HSEsol gives RbInPo(001) (space group Cmcm, no. 63) (11.0 Å thick layer) (remark: doubtful: this k-mesh is coarse for a metal) an ionization energy of 3.61 eV. GGA-PBEsol predicts that Ir3CuAl4(110) (space group P4/mmm, no. 123) (6.3 Å thick layer) has an E_surf of 2.00 J/m2. r2SCAN+SOC predicts that the point defect N_{O} in BaPtBiO6 (space group P312, no. 149) (substituted fraction x = 1/18) has a mean density of states in a window of roughly ±0.4 eV centred on EF of 0.387 states/eV per atom. r²SCAN predicts that ordered Mg0.25Cd0.75Se (space group P-43m, no. 215) has a lattice parameter a of 6.086 Å. r2SCAN+rVV10 gives the point defect Se_{W} in 2H-tungsten ditelluride (x_Se = 12.5%) a lattice parameter a of 3.546 Å, a lattice parameter c of 14.94 Å, an average of the 6 shortest interatomic distances from the doping site of 2.951 Å and a relative variation of the volume per atom of 6.069 %. r2SCAN+SOC predicts that copper germanium telluride (space group Cc, no. 9) has a mean density of states in a window of roughly ±0.4 eV centred on EF of 0.195 states/eV per atom. LDA predicts that ZrTi2In5(100) (space group I4/mmm, no. 139) (8.5 Å thick layer) (remark: doubtful: it includes the strain energy of another functional's geometry) has an E_surf of 1.43 J/m2. GGA-PBEsol predicts that NiAgCu2 (space group R3m, no. 160) has a mean density of states in a window of roughly ±0.2 eV centred on EF of 0.542 states/eV per atom, a ⟨vF⟩ of 5.328 10⁵ m/s, a spin polarisation in the vicinity of the Fermi level of -18.67 %, an isotropic shear modulus μ (Hill approximation) of 56.26 GPa, a polycrystalline Young's modulus (Hill) of 151.4 GPa and a stiffness matrix element C11 of 261.7 GPa. SevenNet-0 (machine-learned potential) gives a neutral In-on-Fe antisite in NbFe2In (space group Fm-3m) (32-atom cell, from the pure elements) an E_form of 1.42 eV. PET-MAD-S 1.6 (machine-learned potential) gives the (100) surface of TiPd5Cu2 (space group I4/mmm) (5.9 Å film) an E_surf of 1.92 J/m2. GGA-PBEsol gives Cd2ZnTe3 (space group C2, no. 5) a formation enthalpy of -0.38 eV atom⁻¹. HSEsol predicts that CaLaNiCu (space group Amm2) has a mean density of states in a window of roughly ±0.2 eV centred on EF of 0.624 states/eV per atom and a ⟨vF⟩ of 4.235 10⁵ m/s. LAK predicts that SnGe2SeTe2(010) (space group Cm, no. 8) (4.2 Å thick layer) (remark: doubtful: it includes the strain energy of another functional's geometry) has an E_surf of 0.04 J/m2. HSE06 gives CdZn3Se3Te (space group Imm2, no. 44) a formation enthalpy of -0.75 eV atom⁻¹. GGA-PBEsol gives the point defect Ag_{Pd} in A15 Ti3Pd (substituted fraction x = 1/8) an energy of substitution of 1.34 eV. GGA-PBEsol gives BaLaTe2(11-20) (space group R-3m, no. 166) (9.3 Å thick layer) a mean density of states in a window of roughly ±0.2 eV centred on EF of 0.535 states/eV per atom. HSE06 predicts that the point defect F_{i}⁰ in InCrGaF6 (space group C2, no. 5) (supercell of 27 atoms) has a maximum change in position of a host atom of 1.274 Å. OFR2 gives ZnGePAs (space group Cc) (remark: doubtful: it includes the strain energy of another functional's geometry) a formation enthalpy of -0.21 eV atom⁻¹. HSE06 predicts that a neutral Zr vacancy (site 2 of 2) in Zr2TiSiO8 (space group Cmm2) (48-atom cell) (remark: doubtful: two programs disagree under PBEsol) has a cell spin magnetic moment of 2 μ_B. r²SCAN gives CaPd4Ga2Al (space group R-3m, no. 166) a lattice parameter a of 4.329 Å and a lattice parameter c of 24.88 Å. r²SCAN predicts that V3AlN (space group Cmcm, no. 63) has a formation enthalpy of -0.73 eV atom⁻¹. r²SCAN gives the point defect Au_{Pd} (site 2 of 3) in Sr2CaPd4Sb3 (space group C222, no. 21) (substituted fraction x = 1/12) a lattice parameter a of 6.546 Å, a b of 6.553 Å, a lattice parameter c of 11.23 Å, an average of the 4 shortest interatomic distances from the doping site of 2.774 Å and a relative variation of the volume per atom of 0.733 %. TASK gives strontium selenite(001) (space group P21/m, no. 11) (18.7 Å thick layer) an EA of 0.84 eV. GGA-PBEsol predicts that Cs8Rb2KNaAs4 (space group Imm2) has a V/N of 42.5 Å3/atom. HSE06 predicts that TiAl3-type Pd3In (space group I4/mmm, no. 139) has a mean density of states in a window of roughly ±0.4 eV centred on EF of 0.293 states/eV per atom. GGA-PBEsol gives FrCdP(100) (space group P4/nmm, no. 129) (9.0 Å thick layer) an EA of 2.68 eV. BEEF-vdW gives SrAuAs(100) (space group I41md, no. 109) (8.8 Å thick layer) a work function Φ of 3.44 eV. HSE06 gives the point defect Cu_{Pd} (6-fold site) in MgPd3O6 (space group Cmmm, no. 65) (substituted fraction x = 1/12) (remark: doubtful: the moment doesn't fit the electron count, so bands are partly filled on this k-mesh) a calculated largest spacing between adjacent energy levels near the Fermi level of 1.181 eV, a calculated energy of the lowest unoccupied state relative to the highest occupied state of 0.000 eV, a cell spin magnetic moment of 2 μ_B and a maximum site-projected spin moment of 1.061 μ_B. GGA-PBEsol predicts that K2HgSeTe (space group P21/m, no. 11) (remark: without LO-TO splitting) has a top zone-centre optical mode of 204 cm^-1. GGA-PBEsol gives the point defect Sc_{Ta} in C15 TaV2 (x_Sc = 12.5%) a mean density of states in a window of roughly ±0.4 eV centred on EF of 1.438 states/eV per atom. HSE06 gives Rb2NiBr5(100) (space group I4mm, no. 107) (14.9 Å thick layer) an ionization energy of 6.99 eV. vdW-DF3-opt2 predicts that a (100)-oriented film of Na4InBr5 (roughly 14 Å in thickness, a {310} face of the cubic parent, outermost sodium substituted with silver) has a calculated VBM–CBM gap of 1.19 eV.